Simulation summary

With DFT-PBEsol, we obtain for RbKSrCr2O8 (R3m) (remark: doubtful) a hole eff. mass (directional harmonic avg.) of 2.651 mₑ. With MACE-MPA-0 (machine-learned potential), we obtain for a neutral missing germanium atom (V_Ge) (site 1 of 3) in Sn₂Ge₃SSe₄ (Cm) (30-atom cell, from the pure elements) a defect formation energy of 0.12 eV. Calculations on CaY₈(110) surface (I4/mmm) (22.6 Å film) with DFT-HSE06 (remark: doubtful: it includes the strain energy of another functional's geometry) yield a surface energy σ of 1.04 J/m2. With DFT-r2SCAN, we obtain for Cs₂SiH₆(110) surface (Fm-3m) (8.9 Å film) a surface energy σ of 0.21 J/m2. With PBEsol+DMFT, we obtain for Pd₂AuSn₄ (C2/m) a largest persistent d-electron local moment in the paramagnet of 0.000 μ_B, a maximum instantaneous local moment of a d shell of 0.711 μ_B and a m*/m_band of 1.006. With DFT-r2SCAN, we obtain for Ti₇Co₆ (R-3m) a density of states N(E) averaged over approximately EF ± 0.4 eV of 1.033 states/eV per atom. Calculations on K₂NaSbO₄(100) surface (I-4) (9.2 Å film) with DFT-PBEsol yield an electron affinity (EA) of 3.38 eV. With DFT-r2SCAN, we obtain for Nb₃Pd₂ (I4/mmm) a ΔEf of -0.26 eV atom⁻¹. With optB88-vdW, we obtain for Nb3SiN (Cmcm) (remark: doubtful: it includes the strain energy of another functional's geometry) a ΔEf of -0.85 eV atom⁻¹. With DFT-r2SCAN, we obtain for a substitutional platinum impurity at the rhodium site (Pt_Rh) in HfRh₄Zn₂Al (P4/mmm) (1 in 16) an energy of substitution of -0.21 eV. With DFT-HSE06, we obtain for a neutral missing oxygen atom (V_O) (next to 2 Ta) in Pb₂FeTaO₆ (Amm2) (30-atom cell, from the pure elements) (remark: not the ground state; doubtful: it includes the strain energy of another functional's geometry) a defect formation energy of 4.57 eV. With BEEF-vdW, we obtain for the (100) surface of LaCoNiP2 (I-4m2) (7.6 Å film) a density of states N(E) averaged over approximately EF ± 0.2 eV of 0.750 states/eV per atom and a max. atomic spin moment ms of 0.003 μ_B. With DFT-r2SCAN, we obtain for a neutral missing zinc atom (V_Zn) (site 2 of 3) in HgZn₅Te₆ (P-4m2) (24-atom cell, from the pure elements) a defect formation energy of 2.70 eV. With AM05, we obtain for a substitutional indium impurity at the tin site (In_Sn) in SrSnGe (P3m1) (1 in 9) (remark: doubtful) an energy of substitution of -0.09 eV. Calculations on Pb₃SSe₂ (P-3m1) with LAK yield a calculated bandgap energy of 1.03 eV. Calculations on neutral interstitial gold (Auᵢ) in Au₃In (Pm-3m) (32-atom cell) with DFT-r2SCAN yield a largest displacement of a host atom of 0.520 Å. Calculations on TiTaMnIr(110) surface (F-43m) (6.5 Å film) with DFT-r2SCAN (remark: doubtful) yield a calculated bandgap energy of 0.00 eV. Calculations on Pu(001) surface (Fddd) (10.5 Å film) with v2-sregTM yield a density of states N(E) averaged over approximately EF ± 0.2 eV of 2.779 states/eV per atom. Calculations on BaRhPd₂Ga₄(11-20) surface (R-3m) (10.6 Å film) with DFT-HSE06 yield a density of states N(E) averaged over approximately EF ± 0.2 eV of 0.499 states/eV per atom. With DFT-HSE06, we obtain for CsAlTe₂ (C2/c) a closest atom–atom distance of 2.622 Å. Calculations on AgIn₄(001) surface (I4/m) (4.9 Å film) with DFT-PBEsol (remark: doubtful) yield a density of states N(E) averaged over approximately EF ± 0.2 eV of 0.664 states/eV per atom. Calculations on CuAu₃Li₁₆ (I4/m) with WC (remark: doubtful: it includes the strain energy of another functional's geometry) yield a ΔEf of -0.21 eV atom⁻¹. With HSE12s, we obtain for the (100) surface of KHI2 (I4/mcm) (11.8 Å film) an electron affinity (EA) of 1.87 eV. With optB86b-vdW, we obtain for a neutral Zn vacancy (site 3 of 8) in Zn8S5SeTe2 (P3m1) (48-atom cell) a calculated largest energy gap near the Fermi level of 0.555 eV and a calculated HOMO-LUMO gap of 0.000 eV.